Simulation summary

Calculations on orthorhombic Rb2MgHF3 in Immm with r²SCAN yield a formation energy of -2.59 eV atom⁻¹.

With r²SCAN, we obtain for tetragonal La2Ni3PdAs4 in P-4m2 a formation energy of -0.95 eV atom⁻¹.

With r²SCAN, we obtain for tetragonal NiRhCu4 in P4/mmm a formation energy of 0.06 eV atom⁻¹.

With r²SCAN, we obtain for orthorhombic La3Ni2Si3 in Cmcm a formation energy of -0.72 eV atom⁻¹.